crystal	symmetry	system	functional	remark	result
Zn2ScAl3O8	R-3m	+1.6% biaxial strain in the (0001) plane, other dimensions held	WC	-	strain energy per atom 6.867 meV/atom; ⟨σ∥⟩ (tension positive) 6.629 GPa
ordered Sn₀.₅Ge₀.₂₅Si₀.₂₅	P4̄m2	-1.5% biaxial strain in the (001) plane, other dimensions held	PBE+D3	-	strain energy per atom 4.825 meV/atom; ⟨σ∥⟩ (tension positive) -1.838 GPa
Cu₃Ni₂	C2/m	+1.5% biaxial strain in the (100) plane	DFT (PBE)	-	strain energy per atom 4.266 meV/atom; ⟨σ∥⟩ (tension positive) 3.879 GPa
ordered Ge₀.₅Sn₀.₅O₂	P2₁/c	+1.6% biaxial strain in the (001) plane, other dimensions held	PET-MAD-S 1.6 (machine-learned potential)	-	strain energy per atom 7.665 meV/atom; ⟨σ∥⟩ (tension positive) 6.899 GPa
elpasolite CLYC	-	+1% biaxial strain in the (110) plane, other dimensions held	MACE-MPA-0 (machine-learned potential)	-	strain energy per atom 0.825 meV/atom; ⟨σ∥⟩ (tension positive) 0.429 GPa
TiGeO₄	Cmmm	+0.5% biaxial strain in the (010) plane	PET-OMAD-S (machine-learned potential)	-	strain energy per atom 0.903 meV/atom; ⟨σ∥⟩ (tension positive) 2.987 GPa
ordered Si₀.₅Ge₀.₅	Cm	+1.2% biaxial strain in the (001) plane	DFT (PBEsol)	-	strain energy per atom 3.156 meV/atom; ⟨σ∥⟩ (tension positive) 1.939 GPa
TiZr₂HfN₄	Pmm2	+1.5% biaxial strain in the (001) plane	MACE-MPA-0 (machine-learned potential)	-	strain energy per atom 7.332 meV/atom; ⟨σ∥⟩ (tension positive) 6.702 GPa
zinc metastannate (ZnSnO₃)	C2/m	+1.6% biaxial strain in the (100) plane, other dimensions held	DFT (PBE)	-	strain energy per atom 5.006 meV/atom; ⟨σ∥⟩ (tension positive) 4.118 GPa
ordered Mg₀.₅Zn₀.₅O	Pm	-1% biaxial strain in the (001) plane	rigid-ion Morse (force field)	-	strain energy per atom 2.220 meV/atom; ⟨σ∥⟩ (tension positive) -3.878 GPa
ordered Ge₀.₇₅Si₀.₂₅O₂	P2/m	+2.4% biaxial strain in the (010) plane	PET-OMAD-S (machine-learned potential)	-	strain energy per atom 11.61 meV/atom; ⟨σ∥⟩ (tension positive) 8.069 GPa
ZnSnSSe	-	2D slab, -1% uniaxial strain in its plane, at right angles to a shortest lattice vector	PET-MAD-S 1.6 (machine-learned potential)	doubtful: it relaxed to a cell whose proportions differ from the given one's by over 8%	strain energy per atom 0.049 meV/atom; 2D uniaxial stress σ (positive in tension) -0.039 N/m
VNb₃C₂	P3m1	+4.5% shear strain between [1-100] and [11-20]	MACE-MPA-0 (machine-learned potential)	-	strain energy per atom 10.08 meV/atom; tangential stress 5.395 GPa
TaScB₄	Pmmm	-0.5% biaxial strain in the (001) plane	PET-OMAD-S (machine-learned potential)	-	strain energy per atom 0.788 meV/atom; ⟨σ∥⟩ (tension positive) -2.770 GPa
Hg4GeS6	Cc	+1.5% biaxial strain in the (001) plane, other dimensions held	PET-OMAD-S+D3(BJ) (machine-learned potential)	-	strain energy per atom 3.028 meV/atom; ⟨σ∥⟩ (tension positive) 1.405 GPa
PdPtFe₂	P4/mmm	-1% biaxial strain in the (100) plane	EAM (force field)	-	strain energy per atom 1.440 meV/atom; ⟨σ∥⟩ (tension positive) -1.807 GPa
Sn3S4Se2	P3m1	+1.2% biaxial strain in the (0001) plane	DFT-LDA	doubtful: it includes the strain energy of another functional's geometry	strain energy per atom 6.315 meV/atom
21R-silicon carbide	-	+1.5% uniaxial strain along [1-100], other dimensions held	Tersoff (force field)	-	strain energy per atom 3.635 meV/atom; uniaxial stress σ (positive in tension) 7.624 GPa
Zr2GeSiO8	P-4m2	-1.5% biaxial strain in the (100) plane	DFT (PBEsol)	-	strain energy per atom 3.489 meV/atom; ⟨σ∥⟩ (tension positive) -1.411 GPa
MnFeCo2	Imm2	+2.4% biaxial strain in the (001) plane	DFT (PBEsol)	doubtful	strain energy per atom 14.30 meV/atom
BaCo2Bi2O	P4/mmm	-1.5% biaxial strain in the (001) plane	MACE-MPA-0 (machine-learned potential)	-	strain energy per atom 3.312 meV/atom; ⟨σ∥⟩ (tension positive) -1.429 GPa
Al₄P₂BiSb	Pmm2	+2.4% uniaxial strain along [010]	MACE-MPA-0 (machine-learned potential)	-	strain energy per atom 3.031 meV/atom; uniaxial stress σ (positive in tension) 1.588 GPa
ScLaB₂O₆	R3̄	+1.5% uniaxial strain along [11-20]	MACE-MPA-0 (machine-learned potential)	-	strain energy per atom 1.228 meV/atom; uniaxial stress σ (positive in tension) 2.241 GPa
zinc-blende gallium arsenide	F4̄3m	-1% biaxial strain in the (001) plane	rev-vdW-DF2	-	strain energy per atom 1.639 meV/atom; ⟨σ∥⟩ (tension positive) -1.122 GPa
hexagonal-diamond Ge	P63/mmc	+1.6% uniaxial strain along [11-20]	DFT (PBE)	-	strain energy per atom 1.886 meV/atom; uniaxial stress σ (positive in tension) 1.655 GPa
SiO2	P6222	+1% biaxial strain in the (0001) plane	PET-OMat-S (machine-learned potential)	-	strain energy per atom 1.293 meV/atom; ⟨σ∥⟩ (tension positive) 1.490 GPa
rock-salt TaC	Fm-3m	-3% biaxial strain in the (001) plane, other dimensions held	PET-OMat-S (machine-learned potential)	-	strain energy per atom 59.07 meV/atom; ⟨σ∥⟩ (tension positive) -30.30 GPa
Bi₂La	Cmce	+2% biaxial strain in the (010) plane	PET-OMat-S (machine-learned potential)	-	strain energy per atom 8.179 meV/atom; ⟨σ∥⟩ (tension positive) 1.812 GPa
Co3NiSiGe	Pm	+3% biaxial strain in the (010) plane	PET-OMat-S (machine-learned potential)	-	strain energy per atom 15.51 meV/atom; ⟨σ∥⟩ (tension positive) 7.089 GPa
Al₄CoIr	Cmmm	-1.5% uniaxial strain along [100]	MACE-MPA-0 (machine-learned potential)	-	strain energy per atom 3.624 meV/atom; uniaxial stress σ (positive in tension) -4.921 GPa
ordered W₀.₂₅Mo₀.₇₅S₂	Pmm2	+3% biaxial strain in the (010) plane, other dimensions held	MACE-MPA-0+D3(BJ) (machine-learned potential)	-	strain energy per atom 32.91 meV/atom; ⟨σ∥⟩ (tension positive) 9.054 GPa
In₄PAs₂Sb	R3m	+1% biaxial strain in the (0001) plane	DFT (PBEsol)	-	strain energy per atom 1.938 meV/atom; ⟨σ∥⟩ (tension positive) 1.058 GPa